DFT results

| crystal | symmetry | case | method | remark | result |
|---|---|---|---|---|---|
| orthorhombic ZrTiTa₂N₄ | Pmm2, orthorhombic | point defect Mo_Ti, substitution level 1/4 | DFT-r2SCAN | - | substitution energy 2.81 eV |
| Ti2V13W12 | Cm | far pair | HISS | doubtful: it includes the strain energy of another functional's geometry | interaction energy of the pair (negative for attraction) -0.358 eV |
| monoclinic Cs₃RbRhO₄ | Cm, monoclinic | - | DFT-r2SCAN | - | largest spin moment on one atom 1.625 μB; median energy of the optical transitions 6.052 eV; energy of mixing from Cs4RhO4 and Rb4RhO4 in the C2/m structure 1.649 meV/atom |
| tetragonal RuIrCuAl | P4mm, tetragonal | point defect Pd_Cu, substitution level 1/8 | r²SCAN+SOC | - | substitution energy -0.36 eV |
| La2Ir4InGa3 | P-4m2 | Tl substituting for In, 1 in 4 | r²SCAN+SOC | - | density of states within about 0.4 eV of the Fermi level 0.465 states/eV per atom |
| rhombohedral HfZr₂MoC₄ | R3m, rhombohedral | point defect W_Mo, substitution level 1/4 | PET-OMat-S (machine-learned potential) | doubtful: the cells may differ in a second way, such as a distortion that only some of them made, so their differences needn't come from the stated change | substitution energy -0.09 eV |
| hexagonal Mg₃RhAl₃Si₂(101̄0) | P6̄2m, hexagonal | 5.8 Å thick | HISS | - | computed band gap 0.00 eV |
| hexagonal HfZrCGe | P6̄m2, hexagonal | neutral point defect Va_Zr, pure-element reservoirs, 32-atom supercell | optB88-vdW | doubtful: it includes the strain energy of another functional's geometry | defect formation energy 4.26 eV |
| CaY2ZrO6 | R3 | Ti substituting for Y (site 2 of 2), 1 in 8 | DFT-PBEsol | - | substitution energy 2.73 eV |
| monoclinic In₃GaAl₂N₆(100) | C2, monoclinic | 5.0 Å thick | DFT-PBEsol | - | surface energy 1.89 J/m² |
| TaPt₂ | - | (001) thin film, ~8 Å thick ({11-20} of the parent hexagonal lattice), outermost Ta replaced by V | DFT-PBEsol | - | mean distance to the nearest neighbour 2.541 Å; height between the outermost atoms 6.966 Å; distance from a replaced site to the nearest atom of the rest of the film 2.469 Å |
| monoclinic PdGeBi(100) | C2/m, monoclinic | 4.4 Å thick | DFT-r2SCAN | - | computed band gap 0.00 eV |
| monoclinic Sn₄S₇Te | Pm, monoclinic | neutral point defect S_Sn (site 1 of 4), 24-atom simulation cell | r²SCAN+SOC | - | density of states within about 0.4 eV of the Fermi level 0.097 states/eV per atom |
| SnZnGe2O6 | R3 | neutral Zn vacancy, 40-atom cell | MS-B86bl | - | density of states within about 0.4 eV of the Fermi level 0.101 states/eV per atom |
| monoclinic Sr₅Ca₂(110) | C2/m, monoclinic | 10.6 Å thick | r²SCAN+D4 | - | work function 2.62 eV |
| hexagonal WMoIr₃Co₃ | P6̄m2, hexagonal | neutral point defect Va_Co, pure-element reservoirs, 24-atom supercell | DFT-PBEsol | - | defect formation energy 2.18 eV |
| Hf2TaSe4Te2 | C2/m | sheet, 1 layer | DFT (LDA) | doubtful: it includes the strain energy of another functional's geometry | energy of formation -0.88 eV per atom |
| tetragonal Ta₂CrWN₂ | P4mm, tetragonal | - | PBEsol+DMFT | - | computed band gap 0.00 eV |
| orthorhombic Mo₄Ni₃ | Cmmm, orthorhombic | point defect Cr_Mo (15-fold site), substitution level 1/16 | DFT-r2SCAN | - | lattice constant a 4.729 Å; lattice constant b 8.195 Å; lattice constant c 4.794 Å; mean distance from the doped site to its 15 nearest neighbours 2.827 Å; change in volume per atom 0.034 % |
| SrMgAg | - | (100) film, about 8 Å thick (on the ordered crystal's own axes) | DFT-HSE06 | - | computed band gap 0.00 eV |
| Y2Rh2Au | P4/mbm | (101) surface, 10.1 Å film | DFT-PBEsol | - | work function 3.36 eV |
| TiSn2 | Fddd | (010) surface, 7.3 Å film | GAM | - | density of states within about 0.2 eV of the Fermi level 0.844 states/eV per atom |
| monoclinic MgV₂O₆(001) | C2/c, monoclinic | 10.8 Å thick | DFT-HSE06 | - | computed band gap 4.49 eV |
| B11 TiAg | P4/nmm, tetragonal | point defect Sc_Ti, substitution level 1/16 | optB88-vdW | - | density of states within about 0.4 eV of the Fermi level 0.586 states/eV per atom |